## baddeleyite (zirconia), C(O) defect, charge +2, spin 1, on the O site with 3 Zr at a mean 2.09 Å, about C1 symmetry, nucleus: Zr with 6 O at 2.09 to 2.26 Å and 1 C at 2.37 Å, 2.37 Å from the atom with the most spin
PBEsol on HSE06 geometries results
remark: this charge is never the stable one; the ground state is unsure; the isotropic part lacks core polarization
anisotropic component (A∥ − A_iso)/2 of the ⁹¹Zr hyperfine tensor: -6.42 MHz